First-principles data

Within r2SCAN+rVV10, CaInSnH (space group P3m1, No. 156) is found to have a highest hole effective mass in any crystal direction of 0.53 m_e, a splitting between the top two valence bands at the VBM of 0.00 eV, a minimum energy separation to the next conduction band for states near the CBM of 0.60 eV, a minimum VB1–VB2 splitting over states near the VBM of 0.00 eV, a heavier-carrier mean m* of 0.22 m_e and a contrast in directionality between electrons and holes of 1.4.

Within a calculation of effective masses (r2SCAN on HSE06+D3's structure, without spin-orbit coupling), CuZnSeBr (space group Pmmn, No. 59) is found to have a hole effective mass in the lightest direction of 0.34 m_e, a highest hole effective mass in any crystal direction of 45.5 m_e, a splitting between the top two valence bands at the VBM of 0.69 eV, a minimum energy separation to the next conduction band for states near the CBM of 1.76 eV and a minimum VB1–VB2 splitting over states near the VBM of 0.60 eV.